Simulation summary

Crystal  System  Functional  Remark  Adsorption energy (negative if bound) [eV]
SiMe3(OEt) adsorbed on bare β-Mo2N(001)  adsorbed without dissociation, 0.69/nm²  vdW-DF2  the same calculation in r2SCAN+rVV10 missed its lab check; the surface is metastable, as it has a lower form  -0.84